DFT results

1. amorphous InGaZnO₄ surface model (OH coverage = 6.9 nm⁻²), loss peak (mostly the O-H stretch of hydrogen-bonded OH bonded to two Zn) in the infrared difference spectrum (after less before, reacting groups only, field normal to the surface, 20 cm-1 line width) of the step O-H* + O-SiH2(NHtBu)* → (O)2SiH2* + tBuNH2 (earlier: SiH2(NHtBu)2 binds at O-H and loses NHtBu as tBuNH2), 1.2 nm² cell: r2SCAN+rVV10 (remark: not checked against measurements; one small patch, and a learned potential made the glass; the product may have lower forms) equivalent single-line IR intensity of the bleach (peak-height basis, per cell) 20 km/mol
2. bare 4H-SiC(112̄0), C atom (bonded to 3 H and C) of intact adsorbed EtOH, coverage 0.93 per nm²: PBEsol ΔSCF on r2SCAN+rVV10 geometries (remark: not checked against measurements; at best metastable, as a reacted form is lower) core-level C 1s binding-energy shift relative to C bonded to 3 H and C in gaseous EtOH 0.11 eV
3. MoF6 adsorbed on Mo(321) precovered with 16.2 B per nm², 1.11 nm² cell: r2SCAN+rVV10//rev-vdW-DF2 (remark: the same calculation in rev-vdW-DF2 missed its lab check on clean surfaces; the search may have missed a lower arrangement of the layer) adsorption energy E_ads (negative = bound) -2.58 eV
4. interstitial Ga near the interface of amorphous Al2O3 on amorphous InGaZn4O7, 4.6 Å into the amorphous Al2O3 from interface 2, bonded to 4 O at charge +3, bonded to 1 O at charge +1: DFT-HSE06 (remark: one site in one model; includes a wider rearrangement of the stack; the defect moves or rebonds away from this site; not converged with the cell's size; its depth differs with its charge; this method missed its lab check) effective correlation energy U for defect charge q = +2 -2.87 eV
5. zirconium at the coincidence-lattice interface of iridium (111) with the titanium-terminated (111) face of TiN, substituting on the most compressed Ir site, one solute atom per 1.02 nm², matched at 16:13 surface cells, rotated by 13.9°, TiN strained by 0.8% and 0.8%: DFT-r2SCAN (remark: not checked against measurements; an idealized interface, with no sites tried inside the TiN) segregation energy relative to a substitutional site in bulk Ir (negative = favorable segregation) 0.34 eV
6. clean m-WO₃(001) surface with an adsorbed Ir_3 cluster, lowest heaped or upright form: r2SCAN+rVV10 shortest intracluster Ir–Ir distance 2.30 angstrom, d_min to surface O 1.98 angstrom, net Bader charge of the cluster 1.35 e, total Hirshfeld spin moment of the cluster 1.0 Bohr magnetons, cluster adhesion energy referenced to the unrelaxed gas-phase cluster in its supported shape (positive means bound) 5.09 eV
7. in-diffusion of N at Si/Ti-terminated C54-TiSi₂(131), axes a < b < c, the most weakly bound atom of an adsorbed layer of 5.4 N atoms/nm² (4 per cell), with the others left on the surface, from its most stable site on the surface to that up to 2.15 Å deep: BEEF-vdW on rescaled rev-vdW-DF2 geometries (remark: not checked against measurements; a lower route may have been missed) ZPE-uncorrected overall barrier 1.15 eV
8. atomic O adsorbed on Ru(10-15) precovered with 0.6 cymene per nm², 1.69 nm² cell, cymene: p-cymene: rev-vdW-DF2 (remark: this method missed its lab check on clean surfaces; the search may have missed a lower arrangement of the layer) formation energy (reference species: H₂O(g), H₂(g)) -0.80 eV